[DD-PBE0 on HSE06 geometries] cubic indium oxide, Ru atom occupying an In lattice site, charge +2, spin 3/2, on the In site with 6 O at a mean 2.18 Å, about S6 symmetry, nucleus: Ru with 6 O at 1.96 to 1.97 Å, part of the defect and with the most spin: atomic spin population (Voronoi partitioning) = 2.184 electrons
[r²SCAN+rVV10] rutile TiO2 supercell (8 formula units) with 1 S substituting for O, stress-free, space group Cm, the ideal rutile cell's axes a ≤ b (remark: not checked against measurements): length of lattice vector a = 4.704 Å, lattice parameter b = 4.718 Å, unit cell parameter c = 2.982 Å, V/f.u. = 33.03 Å^3, maximum deviation of the cell angles from 90° = 3.6 degrees
[optB88-vdW//PBE0-D3(BJ)] gas-phase reaction Al(CH3CH(CH2)CH3)2(EtCp) → Al(CH3CH(CH2)CH3)(EtCp)(CH3) + CH3CHCH2 (remark: the same calculation in ωB97M-V missed its lab check on main-group barriers; a bond opens before this saddle, over an unknown barrier): enthalpy barrier at 298 K for one step = 151.0 kJ/mol
[HISS] Al replacing Zn, plus added H, near the interface of an amorphous Al2O3 layer on amorphous InGaZn4O7, 2.3 Å into the amorphous InGaZn4O7 from interface 1 (remark: one site in one model; not checked against measurements): passivation reaction energy referenced to H2 molecules, with the Fermi level at mid-gap of amorphous InGaZn4O7 (negative = exothermic) = -1.50 eV
[harmonic transition-state theory on rev-vdW-DF2] Al(CH3)3F_ads → Al(CH3)3_ads + F_ads on aluminum-terminated RuAl(100) (remark: this method missed its lab check on barriers): log10(kf/s⁻¹) at 200 °C = 8.5, log10(kf/s⁻¹) at 300 °C = 9.4, log10(kf/s⁻¹) at 400 °C = 9.9, log₁₀(k_−1/s⁻¹), reverse step, per site with θ = 1 for each reacting adsorbate, T = 300 °C = 10.1
[HSE06-D3(BJ)//r²SCAN+rVV10] amorphous Ta2O5 film surface with an areal OH density of 4.7/nm², reaction RuCpEt(CO)2 → Ru(C5H5)Et(CO)* + CO (RuCpEt(CO)2 = dicarbonyl(cyclopentadienyl)(ethyl)ruthenium), 1.27 nm² cell (remark: r2SCAN+rVV10 missed its lab check on barriers; one patch of a glass that a learned potential made; the saddle may be that of another motion; the slab has a lower form): ETS − EIS, with the adsorbed state as initial state (IS) = 2.20 eV, apparent barrier (transition state vs. separated reactants) = 0.86 eV
[HSE06//r²SCAN+rVV10] AlN(10-10) from a bare start, with 1.1 N per nm² substituted, each by 3 Br, 0.93 nm² cell: vacuum level offset between the modified and unmodified surfaces (modified minus unmodified), referenced to the bulk-like region of the slab = 1.07 eV
[HSE06-D3(BJ)//r²SCAN+rVV10] amorphous Al2O3 with 7.2 OH per nm², dicarbonyl(methylcyclopentadienyl)(nitrosyl)molybdenum adsorbed on a full inhibitor layer of bis(dimethylamino)dimethylsilane (bound by SiMe2(NMe2)2 + H* → SiC4H12N* + C2H7N; 1.8 per nm²), less one molecule per cell,, 1.11 nm² cell (remark: not checked against measurements; one patch of a glass that a learned potential made; the slab has a lower form): molecular adsorption energy (negative if bound) = -1.09 eV
[HSE06 on r²SCAN geometries] non-crystalline In-Zn oxide of metal composition In:Zn = 1:1, O atom (bonded to 3 In and 1 Zn; to 2 In and 2 Zn without the defect; 2.70 Å from the defect) at interstitial H (charge -1; as H on metal; nearest metals Zn at 1.6 Å, Zn at 1.8 Å, In at 2.6 Å, In at 2.8 Å and Zn at 3.2 Å) (remark: such values missed their lab check; a learned potential made the glass; usually not the lowest form at this charge; includes a lasting rearrangement of the glass): ¹⁷O quadrupole coupling constant (C_Q) = 2.19 MHz
[r²SCAN+rVV10] Ge(100)-(2×1), with one OH and one H on each dimer, and every OH on the same side of the row, band of the rock of CH2 bonded to C and N (mixed with the rock of CH3 bonded to C; the lower in wavenumber of 2 such; 2 modes per cell) at the reacting site after the step O-H* + Hf(NEtMe)4 → O-Hf(NEtMe)3* + HNEtMe, 1.3 nm² cell (remark: the product may have lower forms): proportion of the band due to the named motion = 46 %
[r²SCAN+rVV10] Al3O3N glass, one He atom, at one cell's lowest site, centred 2.26 Å from the nearest atom of the undisturbed glass, closest contact He to O 2.33 Å, at rest (remark: a learned potential made the glass): Bader charge on He = -0.04 e, maximum atomic displacement of the glass = 0.11 Å, glass strain energy = 0.04 eV
[r2SCAN meta-GGA] amorphous oxide with a metal composition of In:Ga:Zn = 5:1:3, In atom (bonded to 5 O; 2.75 Å from the defect) at interstitial H (charge -1; as a hydroxyl; nearest metals Zn at 2.4 Å, Ga at 2.5 Å, In at 2.6 Å, In at 2.7 Å and In at 2.8 Å) (remark: not checked against measurements; a learned potential made the glass; metals trap two of the electrons, and in HSE06 such forms are almost never as stable as charge +1; without the cell's charged background, about 0.2 eV higher per unit of positive charge; with the core hole its sign may differ): initial-state chemical shift of the In 1s binding energy from its mean in the defect-free film = 0.53 eV, initial-state contribution to the In 1s binding energy shift, referenced to the same atom with no defect present = 0.61 eV
[HISS] interstitial H in amorphous In-Ga oxide (In:Ga = 1:1), 180-atom sample no. 5, Fermi level at the conduction band minimum, against ½H2 (remark: a learned potential made the glass; not checked against measurements; includes a lasting rearrangement of the glass): defect formation energy at the lowest-energy site (q = -1, OH beside two trapped electrons) = 0.11 eV
[HSE06-D3(BJ)//r²SCAN+rVV10 with a CCSD(T) cluster correction] amorphous SiO2 functionalized with Si-CH3 at 4.1 groups per nm², etch step (*O)3Si(CH3) + HF(g) → (*O)3SiF + CH4(g) (HF replacing CH3), at the Si that starts bonded to O at 1.61, O at 1.64, O at 1.66 and C at 1.84 Å, whose 1.84 Å bond breaks, 1.45 nm² cell (remark: not checked against measurements; one patch of a glass that a learned potential made; one site of one small amorphous model): reactant adsorption energy (negative if bound) = -0.37 eV
[rev-vdW-DF2] AlF* on Mo(321), 1.11 nm² cell (remark: lies above a mixture of thinner and denser layers in rev-vdW-DF2): work function of the adsorbate-covered surface at 11.7 per nm² = 5.60 eV, Bader net charge per adsorbed species (mean) at 11.7/nm² = 0.35 e
[PBEsol ΔSCF on r²SCAN+rVV10 geometries] adsorbate-free Rh (111) facet, surface Rh atom (bonded to 9 Rh, and to N of the adsorbate; 0.3 Å above the adsorbate-free surface's top heavy atom; one of 2 alike) beside intact adsorbed Ta(NMe2)5, coverage 1.01 per nm² (remark: its lab check passed, but had no case like this; at best metastable, as a reacted form is lower): Fermi-referenced Rh 3d5/2 XPS binding energy calibrated to a single measured peak = 307.04 eV, Rh 3d5/2 chemical shift referenced to the substrate's own Rh 3d5/2 line = -0.18 eV
[PBE0-D3(BJ)//ωB97X-D3(BJ)] vapor-phase elimination of atomic H from PtH2 to give PtH (remark: not checked against measurements; includes a large, rough spin-orbit shift): D_0 = 2.93 eV
[scalar-relativistic MP2] two-atom system of uncharged Be and Mo in free space, lowest electronic state found, head-on collision, by centre-of-mass energy (remark: not checked against measurements): r_min(E = 1000 eV) = 0.3528 Å, r_min(E = 3000 eV) = 0.2109 Å
[optB88-vdW//rev-vdW-DF2] CH2NH2(a) → CH2(a) + NH2(a), CoSi(100), Co/Si termination (remark: the same calculation in rev-vdW-DF2 missed its lab check): reaction barrier measured from the adsorbed reactant = 0.98 eV
[r²SCAN on HSE06 geometries] sinoite (disilicon dinitride oxide), complex formed by H at an interstitial site and H at an interstitial site, charge +1, spin 1/2, about C1 symmetry, nucleus: O with 2 Si at 1.62 to 1.63 Å, 2.22 Å from the atom with the most spin (remark: this charge is never the stable one; in a test radical the isotropic part was over 25% off the all-electron value): isotropic part of the ¹⁷O hyperfine tensor = -33.1 MHz, electron–nuclear dipolar coupling constant T for ¹⁷O (A∥ = A_iso + 2T) = -8.32 MHz
[r²SCAN + spin-orbit coupling] RbTe6 (C2/c), r2SCAN structure, axes b < a < c (remark: without dispersion, so weakly bound layers or chains may lie too far apart): average Fermi velocity = 12.6 ×10⁵ m/s
[r²SCAN on r²SCAN+rVV10 geometries] 2H-MoSe2 (P63/mmc) doped on the Se site to N/(N + Se) = 6.25% (2.0×10²¹ cm⁻³), bulk layered crystal, periodic array of neutral dopants, at the undoped r2SCAN+rVV10 lattice, no spin-orbit coupling (remark: not checked against measurements; its carriers are neither clearly free nor bound; the valence band edge is ill-defined): calculated mean height above the valence band edge of the impurity band in the forbidden gap = 0.05 eV, calculated lower edge of the in-gap impurity band relative to the VBM = -0.37 eV, calculated upper limit of the impurity-induced band of gap states above the valence band maximum (VBM) = 1.05 eV, proportion of in-gap impurity band states occupied by electrons = 50 %, N contribution to the impurity band in the band gap = 9 %, in-gap IB weight on the NN atoms of N = 62 %
[PBEsol ΔSCF on r²SCAN+rVV10 geometries] CoSi2(111) (bare, Si-Co-Si termination), surface Si atom (bonded to 3 Co and 3 Si, and to N of the adsorbate; level with the adsorbate-free surface's top heavy atom) beside intact adsorbed HNEt2, coverage 0.91 per nm² (remark: its lab check passed, but had no case like this): Fermi-referenced Si 2p3/2 XPS binding energy calibrated to a single measured peak = 99.62 eV, Si 2p3/2 chemical shift referenced to the substrate's own Si 2p3/2 line = 0.04 eV
[r²SCAN with semicore states] InGaZnO4 (amorphous, low density, 5.53 g/cm³), O atom (bonded to 2 In and 1 Zn at 1.97 to 2.09 Å), defect-free, quenched sample 1 (remark: such values missed their lab check; a learned potential made the glass): ¹⁷O quadrupole coupling constant (C_Q) = 4.22 MHz